First-principles data

Within transition-state theory on r2SCAN+rVV10, the reaction Si-CH3 + CH3OH → Si-OCH3 + CH4 of one molecule with one Si-CH3 bond in organosilicate glass (SiCOH) with two methyl groups to three Si (modelled as Si27C18O45H54) (at one 1.83 Å bond picked for a low transition state, with the attacked Si bonded to 3 O and 1 C, and the leaving C to 3 H and 1 Si at angles of 111°, 111° and 111° to the bond) (remark: not checked against measurements; the glass is a bond-switching model; may be several orders of magnitude too high; no tunnelling or back reaction) is found to have a decadic logarithm of the rate coefficient in s⁻¹ for a molecule in the site neighbouring the bond at 25 °C of -20.7 and a log₁₀ k_eff (effective rate per bond in s⁻¹, equilibrium with 1 bar gas, 25 °C) of -20.9.

SiHF3 adsorbed on Si-terminated C49-TiSi2(021) (axes a < c < b) was studied in rev-vdW-DF2 (remark: this method missed its lab check on binding energies), where its ΔG of adsorption at 200 °C and a pressure of 10 Pa, harmonic adsorbate model equals 0.89 eV, its ΔG of adsorption at 300 °C and a pressure of 10 Pa, harmonic adsorbate model equals 1.10 eV and its ΔG of adsorption at 400 °C and a pressure of 10 Pa, harmonic adsorbate model equals 1.31 eV.

Within r2SCAN+rVV10, a shorted capacitor of polar (Pca21) Hf0.5Zr0.5O2 (001) between O-ended RuO2(100) electrodes (8 cation planes thick, ordered alloy, rutile RuO2 strained to fit the film, abrupt single-domain model, polarization counted from cubic fluorite, polarized from bottom to top, with one O moved from the film's outermost layer into the electrode at the top interface, one per 79 Å², neutral cell, planes counted from the interface that the polarization points away from) (remark: not checked against measurements; the moved atom left the layer that it was put in; the defect is spread over several sites; the film became distorted at an interface) is found to have a LDOS at EF (cation plane 7) of 0.0014 per eV per cation and a LDOS at EF (cation plane 8) of 0.026 per eV per cation.

Within rev-vdW-DF2, CHCCHCHCCH/Ru(101̄1) is found to have a shortest adsorbate-to-substrate C–Ru bond distance of 2.03 Å and a longest C–C bond in the adsorbed species of 1.44 Å.

Within r2SCAN+rVV10, the etch step (*O)2SiF2 + FNO(g) → (*O)SiF3 + *ONO (FNO breaking the Si-O back bond) on a-SiO₂ with 4.1 F atoms/nm² (cleavage of the 1.61 Å bond of the Si initially coordinated by F at 1.56 and 1.58 Å and O at 1.60 and 1.61 Å, cell area 1.45 nm²) (remark: one patch of a glass that a learned potential made; one site of one small amorphous model; the surface is metastable, as it has a lower form; charges from the smooth valence density) is found to have an overall Bader (AIM) charge on the atoms of gas-phase origin with the products adsorbed on the surface of -0.45 e.

a free-standing (110) film of 8 cation layers cut from monoclinic (P21/c) HfO2 (with 1 × (O replaced by NH) on each face per 38 Å² cell) was studied in r2SCAN+rVV10 (remark: the same calculation in HSE06 missed its lab check; sensitive to the arrangement of H; the k-mesh can miss a band edge), where its ionization energy from the bulk VBM averaged over both surfaces equals 5.91 eV.

Within harmonic transition-state theory on rev-vdW-DF2, the reaction Sc(MeCp)3* → Sc(MeCp)2* + (MeCp)* on Al/Sc-terminated Al3Sc(111) (remark: this method missed its lab check on barriers; only an estimate, as no saddle converged) is found to have a 200 °C forward rate constant, log10(k/s⁻¹) of 4.6, a 300 °C forward rate constant, log10(k/s⁻¹) of 6.0, a 400 °C forward rate constant, log10(k/s⁻¹) of 7.0, a log10 of the backward rate constant in site⁻¹ s⁻¹ at 300 °C and unit coverages of -0.8 and a log10 of the reaction probability per gas-surface collision at 300 °C of -0.1.

Fe on Ti's site in rutile TiO2 [P42/mnm] (charge +2, spin 2, about Cs symmetry, nucleus: O with 3 Ti at 1.91 to 2.01 Å, 4.09 Å from the atom with the most spin, mean of 2 alike) was studied in HSE06 (remark: the sign means little, as η is near 1), where its ¹⁷O quadrupole coupling constant equals 1.69 MHz and its EFG asymmetry parameter η equals 0.90.

Within r2SCAN, the hydrogen–vacancy complex (Hᵢ–Vac_Si) in diamond cubic Si (charge +1, C3v symmetry, local vibrational mode: the 2nd highest of 2, a bend or wag of H across its bond to Si, 2-fold degenerate) is found to have a harmonic frequency of 613 cm^-1 and a vibrational wavenumber in the harmonic approximation using a cell with 64 sites and a single k point of 612 cm^-1.

An O atom (bonded to 1 In and 2 Zn; 2.81 Å from the defect) at an O vacancy (charge 0; the missing O was bonded to 2 Ga and 1 Zn; nearest metals Ga at 1.7 Å, Ga at 1.8 Å, Zn at 1.9 Å, Zn at 2.9 Å and Zn at 3.6 Å) in low-density non-crystalline InGaZnO₄ (mass density 5.24 g/cm³) was studied in r2SCAN (remark: such values missed their lab check; a learned potential made the glass), where its ¹⁷O quadrupolar coupling constant C_Q equals 4.92 MHz and its EFG asymmetry parameter η equals 0.32.

a freestanding Hf₀.₅Zr₀.₅O₂ membrane with (111) faces and 3 cation layers, derived from the polar oIII polymorph (Pca2_1) (P along c, Hf and Zr ordered on alternate planes, F substituted for 4 O per 45 Å² on each face, 2 F per O removed) was studied in LDA on r2SCAN+rVV10 geometries (remark: not checked against measurements), where its bulk energy of the parent phase with respect to monoclinic P21/c bulk equals 43.3 meV per cation.

Within LDA, a rutile TiO₂ supercell (8 formula units) with 2 Y and 1 Mo substituting for Ti atoms (lowest-energy configuration found, relaxed at zero stress, space group Imm2, ideal rutile axes a ≤ b, single domain, clamped, 0 K) (remark: the same calculation in r2SCAN+rVV10 missed its lab check; the cell is polar, so this may be a frozen ferroelectric's response; undoped rutile TiO2 comes out much too soft) is found to have a secant permittivity along b between ±1 MV/cm of 38.1, a field-induced polarization at 1 MV/cm along the b axis, for the stiffer field polarity of 3.26 μC/cm², an energy storage density at 1 MV/cm along b, in the stiffer direction of 1.61 J/cm³, a field-induced polarization at 1 MV/cm along b in the softer sense of 3.31 μC/cm² and an energy storage density at 1 MV/cm along b, in the softer direction of 1.65 J/cm³.

an O dangling bond (backed by one Si) near the interface of SiO2 on Si(111) (4.2 Å into the amorphous SiO2 from interface 1, Fermi level at the VBM of Si, against H2 molecules) was studied in HSE06 (remark: one site in one model; the defect moves or rebonds away from this site; not checked against measurements), where its defect formation energy from the H-passivated site, charge state +1 equals 0.24 eV.

An In atom (neighbours O at 2.09, 2.10, 2.12, 2.17 and 2.33 Å; nearest metal Ga at 3.14 Å; 2.46 Å from the defect) at an O vacancy (charge +1; the missing O was bonded to 3 In and 2 Zn; nearest metals In at 2.4 Å, Zn at 2.4 Å, In at 2.5 Å, Zn at 2.5 Å and In at 2.6 Å) in amorphous In-Ga-Zn oxide (In:Ga:Zn = 4:1:1) was studied in LAK on r2SCAN geometries (remark: not checked against measurements; a learned potential made the glass; it may ionize in a larger cell; the isotropic part lacks core polarization; this form is never the stable one in HSE06), where its a_iso(¹¹⁵In) equals 134 MHz, its principal ¹¹⁵In hyperfine coupling constant of least magnitude equals 130 MHz, its principal value of A(¹¹⁵In) with the second-largest magnitude equals 130 MHz and its principal value of A(¹¹⁵In) with the largest magnitude equals 143 MHz.

atomic Cl adsorbed on hydroxylated rutile SnO2(110), with 4.7 terminal OH and 4.7 bridging OH per nm² (coverage of 0.78 nm⁻²) was studied in RPBE-D3//r2SCAN+rVV10 (remark: not checked against measurements; depends on the slab's thickness), where its adsorption energy (negative if bound) equals -0.62 eV and its adsorption energy relative to ½ Cl₂ equals 0.68 eV.

solid Al2(C6H12NO)2(Me)4 (C6H12NO has SMILES CC([O-])=NC(C)(C)C) (molecular crystal, space group C2) was studied in rev-vdW-DF2, where its shortest intermolecular d(Al···C) equals 4.12 Å.

Within r2SCAN+rVV10, La/F co-substituted polar orthorhombic HfO₂, La at 3.12% of the cation sublattice and F at 1.56% of the anion sublattice (σ = 0, single SQS configuration, Hf₃₁LaO₆₃F) is found to have a unit-cell volume per cation site of 33.51 Å³ and an average polar distortion amplitude per anion, measured from the fluorite positions of 0.286 Å.

the gas-phase dissociation SeF5 → SeF4 + F was studied in ωB97M-V//ωB97X-D3(BJ) (remark: not checked against measurements), where its bond cleavage energy at 0 K equals 1.22 eV.

gaseous RhCl2(NH2) (name: amidodichlororhodium) was studied in binary-encounter-Bethe (BEB) theory on Hartree-Fock orbitals with an ωB97M-V threshold (remark: not checked against measurements; Hartree-Fock's electronic state may differ from DFT's; a ground state's spin is unsure), where its 70 eV total electron ionisation (EI) cross-section equals 13.2 Å², its 100 eV total electron ionisation (EI) cross-section equals 13.0 Å², its 200 eV total electron ionisation (EI) cross-section equals 10.5 Å², its 500 eV total electron ionisation (EI) cross-section equals 6.27 Å² and its 1000 eV total electron ionisation (EI) cross-section equals 3.83 Å².

P42/nmc tetragonal ZrO₂, Ga on 6.25% of cation sites, compensating O vacancies on 1.56% of O sites (σ = 0, single SQS configuration, Zr₃₀Ga₂O₆₃) was studied in r2SCAN+rVV10 (remark: this method missed its lab check), where its relative energy with respect to the ferroelectric Pca2_1 phase equals -5.0 meV per formula unit.

N-substituted 4H-SiC (P63mc, 2.78% of Si atoms replaced, dopant density 1.3×10²¹ cm⁻³) (r2SCAN cell dimensions of the dopant-free crystal, periodic neutral dopants, k site 4-fold coordinated by C, local point group m, spin-orbit effects excluded) was studied in HSE06 on r2SCAN geometries (remark: not checked against measurements; another form is close in energy, and other methods may prefer it), where its conduction band velocity normalized to the undoped band's at the level one electron per dopant would reach (corrected for the dopant array's band folding) equals 0.89, its spectral weight of the unfolded conduction band at the level corresponding to one electron per dopant equals 77 %, its projection of the conduction band onto N atoms at the Fermi energy for one electron per dopant atom equals 5.0 % and its host CB weight on the substitution site before doping (at EF for one electron per dopant) equals 1.9 %.

Within harmonic transition-state theory on optB88-vdW//rev-vdW-DF2, the splitting of CHNH₂* into NH₂* and CH* on the NbSi₂(101̄2) surface with silicon as the outermost layer (remark: the same calculation in rev-vdW-DF2 missed its lab check on barriers; the surface itself rearranges) is found to have a 200 °C forward rate constant, log10(k/s⁻¹) of 3.6, a 300 °C forward rate constant, log10(k/s⁻¹) of 5.3 and a 400 °C forward rate constant, log10(k/s⁻¹) of 6.5.

The reaction OH* + MeSO3H → O3SMe* + H2O (surface group's replacement) on hydroxylated (111) surface of bixbyite-type Y₂O₃, bearing 3.1 bridging OH groups per square nanometre (surface supercell of 1.94 nm²) was studied in HSE06-D3(BJ)//r2SCAN+rVV10 (remark: not checked against measurements; a barrierless path may exist; a higher saddle may lie on the way; a lower path may exist; the product isn't quite the equation's; the saddle covers only a later part of the step; the saddle may be that of another motion), where its E_act, measured from the start of the reaction coordinate equals 0.02 eV, its transition state energy with respect to the isolated reactants equals -2.02 eV, its ΔE‡_rev (adsorbed products) equals 0.79 eV and its overall energy barrier including desorption (largest rise from any state to a later one) equals 1.04 eV.

Within r2SCAN on r2SCAN+rVV10 geometries, a Si atom (bonded to 2 F, and to 2 Ir of the surface) of intact adsorbed SiF2 on Ir(111) (clean surface) (surface coverage 0.98 nm⁻²) is found to have a Bader atomic charge q(Si) in the electronic ground state of 2.49 e, a q_Bader(Si) with the core hole (hole charge included) of 1.67 e and a Bader electrons gained by the adsorbate upon core-hole creation (overestimates the charge transfer) of 1.66.